Computed values

At the HSE06 ΔSCF on r2SCAN geometries level, an O atom (of a hydroxyl; neighbours Zn at 2.00 Å (which has 4 O), Zn at 2.06 Å (4 O), Zn at 2.08 Å (4 O); H at 0.970 Å; 0.97 Å from the defect) at interstitial H (charge -1; as a hydroxyl; nearest metals Zn at 2.4 Å, Ga at 2.5 Å, Zn at 2.5 Å, Zn at 2.5 Å and Ga at 3.0 Å) in amorphous oxide of Ga and Zn in the atomic ratio 1:2 (remark: a learned potential made the glass; metals trap two of the electrons, and in HSE06 such forms are almost never as stable as charge +1; without the cell's charged background, about 0.2 eV higher per unit of positive charge) shows a ΔBE(O 1s) relative to the O mean in the defect-free film of 1.57 eV.
At the r2SCAN ΔSCF on HSE06 geometries level, an O atom (bonded to 2 Si at 1.60 to 1.64 Å with an angle of 129°; 0.8 Å into the amorphous SiO2 from the interface at the Si face (0001) of 4H-SiC) in a stack of model 2 of SiO₂ on polar 4H-SiC surfaces (remark: atoms' shifts narrowly missed their lab check; one small model of the interface) shows an O 1s core-electron binding energy shift (ΔCEBE), with the a-SiO₂ interior average set to zero of -0.82 eV.
According to PBEsol ΔSCF on r2SCAN geometries, a vacancy of Zr in ZrSiO4 (I41/amd) (charge -4, atom: O with 1 Si at 1.59 Å and 1 Zr at 2.06 Å, 2.2 Å from the defect) (remark: such values missed their lab check) has an O 1s XPS chemical shift relative to the defect-free host of -2.16 eV.
At the LAK ΔSCF on r2SCAN geometries level, an O atom (neighbours Zn at 1.94 Å (which has 4 O), In at 2.09 Å (5 O), In at 2.10 Å (5 O)) in amorphous 3:2:1 indium-gallium-zinc oxide (undefected host, quenched structure no. 2) (remark: not checked against measurements; a learned potential made the glass) shows a ΔBE(O 1s) relative to the O mean in the defect-free film of -0.35 eV.